We ran r2SCAN meta-GGA on an Ag substitutional on Hf in baddeleyite-type HfO2 (charge +1) and found that its mean Bader charge per atom for 2 O atoms lying 2.0 Å from the defect center is -1.00 e, its 2-atom average QTAIM charge for the lower-valued of 2 kinds of O site 2.1 Å from the defect centre is -1.15 e, its Bader charge on a single O atom at 2.1 Å from the defect centre, the higher of 2 distinct values there is -1.04 e, its Bader charge of one O atom 2.2 Å from the defect center is -1.15 e, its Bader charge of one O atom 2.8 Å from the defect center is -1.29 e and its Bader charge of one Hf atom 3.2 Å from the defect center is 2.65 e.
We ran HISS on interstitial H in amorphous In-Ga-Zn oxide (In:Ga:Zn = 1:3:6) (154-atom sample no. 3, Fermi level at the conduction band minimum, against ½H2) (remark: a learned potential made the glass; not checked against measurements) and found that its E_f at the most stable site (q = +1) is -0.46 eV.
We ran r2SCAN meta-GGA on the Σ51 (551)[1-10] symmetric tilt grain boundary in fcc Cu (pulled along its normal at 0 K with the lateral lattice held, 48-site bicrystal 2.5 Å across at its narrowest with boundaries 12 Å apart, 450 eV cutoff, strain counted from the clean bicrystal's length, tension positive) and found that its axial stress at an applied strain of 0% is -0.4 GPa, its axial stress at an applied strain of 3% is 5.3 GPa, its axial stress at an applied strain of 6% is 9.8 GPa, its axial stress at an applied strain of 9% is 13.2 GPa, its axial stress at an applied strain of 12% is 15.8 GPa and its axial stress at an applied strain of 15% is 17.3 GPa.
We ran r2SCAN+rVV10 on the band of the bend of NH bonded to three Al (the 4th highest in wavenumber of 4 such; one mode per cell) at the reacting site after the step N-H* + HfCl4 → N-HfCl3* + HCl on NH2/H-terminated AlN(10-10) (one NH2 on each surface Al, one H on each surface N) (0.9 nm² cell) (remark: noisy force constants; the product may have lower forms) and found that its harm. freq. is 925 cm-1 and its harmonic frequency with H replaced by D is 744 cm-1.
When the splitting of H2* into 2 H* on RhAl(110) terminated by both Al and Rh, with CH3 precoverage of 8.9 per nm² (1.01 nm² cell) is calculated with harmonic transition-state theory on RPBE//rev-vdW-DF2 (remark: getting through the layer probably has a higher barrier), the log10 of the rate constant of the forward reaction in s⁻¹ at 200 °C is 6.1, the log10 of the rate constant of the forward reaction in s⁻¹ at 300 °C is 6.8, the log10 of the rate constant of the forward reaction in s⁻¹ at 400 °C is 7.2, the log10 of the reverse rate coefficient in s⁻¹ per surface site at 300 °C, for unit coverages of the reacting species is 10.8 and the decadic logarithm of the reactive sticking coefficient at 300 °C in the absence of blocking by the layer is -5.7.
When the Ge–H oxidation reaction between the germanium model cluster GeH(GeH3)2-H and Br2 in water (3 further explicit waters, etchant at 1 mol/L, one-step oxidation) is calculated with ωB97M-V/C-PCM//B3LYP-D4 (remark: this method missed its lab check; no saddle was found, so a constrained structure stands in for it), the free-energy barrier from the separated reactants for formation of the Ge–Br and H–Br bonds with cleavage of the Ge–H and Br–Br bonds at 25 °C is 41.9 kJ/mol.
We ran DFT (PBEsol) on the band of the skeletal bend at Zr bonded to six O (mixed with the skeletal bend at Zr bonded to seven O; symmetric Hf-O stretch of O bonded to Hf and two Zr; one mode per cell) at the reacting site after the step O-H* + HfCl4 → O-HfCl3* + HCl on hydroxylated monoclinic ZrO2(001) (bridging OH density 7.5 nm⁻²) (1.1 nm² cell) (remark: not checked against measurements; the product may have lower forms; rough, from few k-points) and found that its sum of the two in-plane components of the infrared intensity per cell is 22 km/mol.
When C at the Rh(111)/β-Si3N4(0001) coincidence interface (one solute atom per 1.56 nm², matched at 25:3 surface cells, rotated by 30°, Si3N4 strained by 2% and 2%) is calculated with DFT (PBEsol) (remark: the same calculation in r2SCAN missed its lab check; an idealized interface, with no sites tried inside the Si3N4; the fracture surfaces are metastable; includes a transfer of charge that parted faces wouldn't have), the change in Griffith work of interfacial separation per solute atom (Rice-Wang, negative if embrittling), solute on the Si3N4 fracture surface is 1.35 eV.